First-principles data

GGA-PBEsol gives SnGeSTe (11-20) in R3m (6.2 Å thick film) an ionisation energy of 4.52 eV.
GGA-PBE predicts that a sheet of MoWTe4 has an ionisation energy of 4.12 eV.
GGA-PBEsol gives ScCu3In2O6 (010) in C2/m (14.8 Å thick film) an ionisation energy of 4.42 eV.
HSEsol predicts that GaAlSbAs (11-20) in R3m (6.3 Å thick film) has an ionisation energy of 5.40 eV.